{"compound": "AbA AbA-stacked WS2 bilayer at 0° twist", "system": "4 GPa out-of-plane compression, bottom-to-top site notation, anions capitalized", "method": "optB86b-vdW", "remark": "not checked against measurements; sensitive to the choice of valence shells", "total energy (enthalpy under pressure) referenced to AbA BcB stacking [meV per unit cell]": 188.02, "d_int (distance between the layers' facing atomic planes) [angstrom]": 3.296}
{"compound": "amorphous HfO2 with 6.7 OH per nm²", "system": "reaction O-H* + HfCp(NMe2)3 → O-Hf(C5H5)(NMe2)2* + HNMe2 (HfCp(NMe2)3 = (cyclopentadienyl)tris(dimethylamido)hafnium) at a full inhibitor layer of bis(dimethylamino)dimethylsilane (bound by SiMe2(NMe2)2 + H* → SiC4H12N* + C2H7N; 1.7 per nm²), 1.19 nm² cell, gas at 10 Pa", "method": "transition-state theory on optB88-vdW//r²SCAN+rVV10", "remark": "not checked against measurements; a product has no bond to the surface, and might desorb; a surface atom is drawn up, over an unknown barrier; one patch of a glass that a learned potential made; with estimated vibrations", "log10(k_rev/s⁻¹) at 250 °C": 3.0}
{"compound": "c-BN", "system": "boron-site arsenic, q = +1, S = 1/2, n_def = 1 × 10²⁰ cm⁻³, no scattering by free electrons or holes", "method": "HSE06 (partly with r²SCAN force constants) + T-matrix and Boltzmann transport", "remark": "the same calculation in r2SCAN missed its lab check on dopants that give free carriers; the defect's scattering is probably a little low; leaves out scattering by the defect's spin or reorientation; from a small supercell, whose images affect the defect strongly", "kL (T = 300 K, boundary scattering length 20 nm) [W/m·K]": 55.1, "kL (T = 300 K, boundary scattering length 100 nm) [W/m·K]": 126, "kL (T = 300 K, boundary scattering length 1000 nm) [W/m·K]": 206}
{"compound": "a free-standing (110) film of 8 cation layers cut from monoclinic (P21/c) ZrO2", "system": "with 1 × (O replaced by 2 Cl) on each face per 39 Å² cell", "method": "r²SCAN+rVV10", "remark": "not checked against measurements", "layer-averaged bond length for cation layer 1 (layer 1 outermost, both faces averaged) [angstrom]": 2.170, "layer-averaged bond length for cation layer 2 (layer 1 outermost, both faces averaged) [angstrom]": 2.164, "layer-averaged bond length for cation layer 3 (layer 1 outermost, both faces averaged) [angstrom]": 2.138, "layer-averaged bond length for cation layer 4 (layer 1 outermost, both faces averaged) [angstrom]": 2.142}
{"compound": "aqueous conversion of [In(C2H7NO)2(H2O)2]³⁺ (octahedral, singlet, ligand bound by 2 alcohol OH and 2 amine N, protonated at coordinated alcohol O ×2) to [In(C2H7NO)2(H2O)4]³⁺ (octahedral, singlet, ligand bound by 2 amine N, protonated at alcohol O ×2)", "system": "balanced by liquid water; ligand, in any protonation state: ethanolamine", "method": "ωB97M-V/SMD//B3LYP-D4 with 12 explicit outer waters and a learned potential's vibrations", "remark": "not checked against measurements; unsure by about 10 kJ/mol", "standard free energy change ΔG° at 25 °C [kJ mol⁻¹]": 39.0}
{"compound": "the reaction NbI5* + SiI3* → NbI4* + SiI4* on Si-terminated NbSi2(10-12)", "method": "RPBE//rev-vdW-DF2", "remark": "this method puts whole depositions too far uphill; the surface itself rearranges", "reaction energy E_rxn, non-interacting separate adsorbates [eV]": 0.12}
{"compound": "aluminum and tantalum co-doped tetragonal-phase ZrO2 (P42/nmc), at 12.5% and 12.5% of cation sites, respectively", "system": "unstressed, disorder represented by a single Zr24Al4Ta4O64 quasirandom cell", "method": "DFT (LDA)", "remark": "the same calculation in r2SCAN+rVV10 missed its lab check; the tetragonal cell is distorted, and is tetragonal only on average; the cell is held, and may deform if free", "mean static dielectric constant at fixed strain": 41.2, "ε_min^S (static, smallest principal value)": 21.9, "second-largest principal static permittivity at constant strain": 48.1, "maximum principal static dielectric constant, strain-clamped": 53.5}
{"compound": "surface reaction CHCHO(ads) + O(ads) → CCHO(ads) + OH(ads) on Mo(321)", "method": "rev-vdW-DF2", "remark": "not checked against measurements", "reaction energy E_rxn, non-interacting separate adsorbates [eV]": 0.10}
{"compound": "CH3C(O)CHCCH2 adsorbed on Al/Sc-terminated Al3Sc(111)", "method": "RPBE//rev-vdW-DF2", "remark": "the same calculation in rev-vdW-DF2 missed its lab check", "ΔE_ads (negative for stable adsorption) [eV]": -1.77, "formation energy relative to CH4(g), H2O(g) and H2(g) [eV]": 5.99}
{"compound": "diamond cubic Si", "space_group": "Fd-3m", "system": "Bi on Si's site next to interstitial Si, charge 0, Cs symmetry, atom: the defect's Si, with 4 Si and 1 Bi as neighbours", "method": "DFT (r2SCAN)", "remark": "further local modes may be missing", "on-site force constant along the stiffest axis (all other atoms fixed) [eV/Å²]": 14.8, "on-site force constant along the intermediate principal axis (all other atoms fixed) [eV/Å²]": 9.85, "lowest eigenvalue of the single-atom Hessian (all other atoms frozen) [eV/Å²]": 8.73}
{"compound": "SiI4 adsorbate on the silicon-terminated (111) face of TiSi2 in the C54 structure", "method": "detailed balance with unit sticking on r²SCAN+rVV10//rev-vdW-DF2", "remark": "the same calculation in rev-vdW-DF2 missed its lab check on binding energies", "lg(k_des/s⁻¹) at T = 200 °C": 9.8, "lg(k_des/s⁻¹) at T = 300 °C": 11.0, "lg(k_des/s⁻¹) at T = 400 °C": 11.8}
{"compound": "amorphous Si3N4 with 4.3 NH2 and 4.3 NH per nm²", "system": "reaction NH2* + tBuCOOH → O2CtBu* + NH3 (tBuCOOH = pivalic acid), 1.16 nm² cell, gas at 10 Pa", "method": "transition-state theory on HSE06-D3(BJ)//r²SCAN+rVV10", "remark": "r2SCAN+rVV10 missed its lab check on sticking probabilities; its edge-sharing tetrahedra may be unusually reactive; one patch of a glass that a learned potential made; the slab has a lower form", "log10 of the net rate per site in s⁻¹ at 150 °C, ignoring competing reactions": 1.3, "log10 of the net rate per site in s⁻¹ at 250 °C, ignoring competing reactions": 0.9, "log10 of the net rate per site in s⁻¹ at 350 °C, ignoring competing reactions": 0.7, "log10 of the net rate per site in s⁻¹ at 450 °C, ignoring competing reactions": 0.5}
{"compound": "clean CoSi2(111) surface with Si–Co–Si trilayer termination", "system": "N atom (bonded to N) of intact adsorbed N2, coverage = 0.91/nm2", "method": "RPBE ΔSCF on r²SCAN+rVV10 geometries", "remark": "its lab check passed, but had no case like this", "N 1s binding energy (referenced to the Fermi level, calibrated to one measured line) [eV]": 398.66}
{"compound": "monoclinic Ga2O3", "system": "gallium-site technetium, 4-coordinate Ga site, mean Ga–O bond length 1.84 Å, spin-only moments 1 μB (charge +3) and 2 μB (charge +2), charge +2 in a higher-lying local minimum", "method": "DFT (r2SCAN)", "remark": "such energies were too low in their lab check", "Eem^vert (e⁻ capture, initial q = +3) [eV]": 1.64}
{"compound": "amorphous TiO2 with 4.1 OH per nm²", "system": "reaction Ru(tmm)(CO)3 → Ru(tmm)(CO)2* + CO (Ru(tmm)(CO)3 = tricarbonyl(trimethylenemethane)ruthenium) at a full inhibitor layer of aniline (bound by aniline + OH* → C6H6N* + H2O; 2.7 per nm²), less one molecule per cell,, 1.46 nm² cell", "method": "r²SCAN+rVV10", "remark": "not checked against measurements; one patch of a glass that a learned potential made", "ΔEr for forming the adsorbed products from the non-interacting reactants [eV]": 0.09, "reaction energy from the separated reactants to the separated products [eV]": 0.46}
{"compound": "TaN", "space_group": "P-6m2", "system": "vacancy-assisted nickel migration, substituting for N, as a complex with a vacant N site", "method": "DFT (r2SCAN)", "remark": "not checked against measurements; may not be converged with the cell's size", "solute–vacancy binding energy (positive = attractive) [eV]": 1.18}